Computed values

[r²SCAN] Ga2B2As3Sb [P3m1, #156], biaxial ε∥ = +1%, (10-10) plane: volume = 19.6 Å³ per atom
[PET-OMAD-S (machine-learned potential)] Be3CdMg3S7 [R3m, #160]: energy of formation = -1.06 eV per atom
[HSEsol] Zr2TiCu3 [P4/mmm, #123]: volume = 16.1 Å³ per atom
[PBEsol] Li2Sn3SiTe6 [C2/m, #12]: energy of formation = -0.37 eV per atom
[PET-OMAD-S (machine-learned potential)] SnCd4S3Se2 [R3m]: energy of formation = -0.51 eV per atom
[v2-sregTM] Co3CuAl2 [P3m1, #156]: net moment = 0.67 μB per atom
[r²SCAN] Ba3ZrTi2O9 [Amm2, #38], at a pressure of 3 GPa: mean electron mass = 0.67 electron masses
[r²SCAN] Zr3Pd [Pm-3n, #223]: Poisson's ratio (Hill average) = 0.409, longitudinal speed of sound in a polycrystal = 4.420 km/s, transverse speed of sound in a polycrystal = 1.738 km/s, elastic Debye temperature = 214.3 K
[r²SCAN] GeSe2 [I-42d, #122], biaxial ε∥ = +2.4%, (001) plane: volume = 28.8 Å³ per atom
[HSE06+D3(BJ)] IrBr2I2 [Cmmm, #65]: density of states within about 0.2 eV of the Fermi level = 0.698 states/eV per atom
[HSE06] ordered Cd0.625Hg0.375S [P3m1, #156], P3m1 configuration, 12% heteroatomic pairs (remark: doubtful: it includes the strain energy of another functional's geometry): energy relative to the P3m1 order with 25% unlike pairs = -0.467 meV/atom
[revPBE0] HIrS2 [Pmn21, #31] (remark: doubtful): reflectance at 589 nm = 28.12 %, refractive index at 589 nm = 3.258, extinction coefficient at 589 nm = 0.000
[r²SCAN+D3(BJ)] HfPtVS6 [P-31m, #162]: volume = 19.8 Å³ per atom
[HSE06] Ti5Pt3Ni2Ge5 [C2, #5]: volume = 16.3 Å³ per atom
[PBEsol] Sr2NiO3F [P4/nmm, #129]: net moment = 0.14 μB per atom
[B1WC] Ag3CuTl4Te8 [P-4] (remark: doubtful: the run may have ended in a false, metastable or unconverged electronic or spin state): theoretical band gap = 0.42 eV